DFT results

Task: estimate the DFT-r2SCAN result for AlN (P63mc) at a doping level of 1.3×10²¹ cm⁻³ (2.78% substitution of Al by Si) (periodic array of neutral dopants, at the undoped r2SCAN lattice, site symmetry m) (remark: not checked against measurements; another form is close in energy, and other methods may prefer it).
Answer: mean nearest-neighbor distance of Si 1.837 Å, shortest nearest-neighbor distance of Si 1.806 Å, longest nearest-neighbor distance of Si 1.924 Å, displacement of Si from the lattice site 0.21 Å, magnetic moment per dopant 1 μB and mean nearest-neighbor distance of the replaced atom in the undoped host 1.891 Å